Task: estimate the r2SCAN+rVV10 result for the reaction Si-H + CH3OH → Si-OCH3 + H2 of one molecule with one Si-H bond in hydrogenated amorphous silicon nitride (SiN:H) with 20% H (modelled as Si44N62H26) (at one 1.49 Å bond picked for a low product, with the attacked Si bonded to 1 H and 3 N, and the leaving H to 1 Si) (remark: barely checked against measurements; the glass is a bond-switching model; probably about 0.2 eV too low, to judge by coupled cluster on molecules).
Answer: E(TS) − E(free molecule) − E(empty glass) 1.36 eV and activation energy relative to the molecule's lowest-energy state next to the bond 2.10 eV

Task: estimate the optB88-vdW//rev-vdW-DF2 result for CH3CH(CH3)OH/Mo(110) with 1.7 preadsorbed C6H5C2H5 per nm² (1.75 nm² cell, PhEt: ethylbenzene) (remark: the same calculation in rev-vdW-DF2 missed its lab check on clean surfaces; the search may have missed a lower arrangement of the layer; the clean surface's cell may differ in width).
Answer: adsorption energy difference from the bare surface (positive if weaker) 0.14 eV

Q: What does scalar-relativistic Hartree-Fock give for an isolated neutral Cu–Os atom pair (lowest electronic state found, head-on collision, by centre-of-mass energy) (remark: not checked against measurements)?
A: The closest-approach distance at 300 eV is 0.866 Å, the closest-approach distance at 1000 eV is 0.654 Å and the closest-approach distance at 3000 eV is 0.480 Å.

Q: What does ωB97M-V//ωB97X-D3(BJ) give for gaseous GaMe2F (name: fluorodimethylgallium)?
A: The C 2p character of the orbital vacated on vertical ionization is 72 %, the F 2p character of the orbital vacated on vertical ionization is 9 %, the Ga 4p character of the orbital vacated on vertical ionization is 7 %, the H 1s character of the orbital vacated on vertical ionization is 5 % and the RMS radius of the vertically ionized orbital is 2.0 Å.

Task: estimate the BEEF-vdW on rev-vdW-DF2 geometries result for an ordered monolayer of the phosphonic acid C10H6F17O3P (R-PO(OH)2 → RPO3H* + ½ H2, R = 1H,1H,2H,2H-perfluorodecyl) on bare W(110) substrate (remark: not checked against measurements; a small difference, which magnifies errors).
Answer: energy change per molecule added on taking the packing density from 2.36 to 2.83 per nm² (negative if energy is released) -2.5 eV and energy change per molecule added on taking the packing density from 2.83 to 3.54 per nm² (negative if energy is released) -4.4 eV

Task: estimate the a mean-field microkinetic model on RPBE//rev-vdW-DF2 (worse than guessing on published processes) result for the thermal ALD cycle TaCl5 → purge → AlI3 → purge → H2 → purge for Al3Ta on the Al-terminated (110) surface of Al3Ta (doses: 10 Pa for 2 s then 100 Pa for 10 s then 100 Pa for 10 s, with 5 s purges) (remark: this model missed its lab check; saturation is unsure, as dense layers rebuild the surface; self-limited growth, off the film's composition).
Answer: net Al growth per cycle at 400 °C 0.00 atoms/nm² and net Ta growth per cycle at 400 °C 0.18 atoms/nm²

Task: estimate the ωB97M-V//ωB97X-D3(BJ) result for the gas-phase dissociative electron attachment e⁻ + OsH2 → OsH + H⁻ (remark: not checked against measurements).
Answer: thermodynamic threshold (T = 0 K) 1.96 eV

Q: What does GGA-PBEsol give for Sr4Ti3O10 in the Ruddlesden-Popper structure ((001) film clamped to the lattice of SrRuO3, space group Cmc21) (remark: not checked against measurements; its symmetry isn't settled; a negative frequency is imaginary)?
A: The lowest optical phonon frequency ω(Γ) for the 34-atom cell with no LO-TO correction is -3 cm-1 and the max. optical phonon freq. at Γ (34-atom cell, no NAC) is 811 cm-1.

Q: What does rev-vdW-DF2 give for atomic O adsorbed on θ-TaN(0001), with a full layer of NH in the places of the next N (coverage 1.12 per nm²) (remark: not checked against measurements; an idealized termination; a bond of the surface opens)?
A: The energy of adsorption, negative when adsorption is favorable is -5.20 eV and the adsorption energy with respect to 1/2 O2(g) is -2.12 eV.

Q: What does rev-vdW-DF2 give for CHOH on the Co/Si-terminated (100) surface of CoSi (remark: this method missed its lab check)?
A: The E_form (ref. CH4(g), H2O(g), H2(g)) is 1.41 eV.

Q: What does RPBE//rev-vdW-DF2 give for Co(CO)4 adsorbed on Co/Si-terminated CoSi2(110) (remark: the same calculation in rev-vdW-DF2 missed its lab check; a pose with a barely broken bond is lower; some starts fell apart, so it may be short-lived)?
A: The E_ad (negative = bound) is -0.40 eV and the formation energy (reference phases: Co(s), CH4(g), H2O(g), H2(g)) is 8.28 eV.

Task: estimate the ωB97M-V//ωB97X-D3(BJ) result for gaseous SePh (name: phenylselenium) (remark: not checked against measurements).
Answer: adiabatic electron affinity 2.17 eV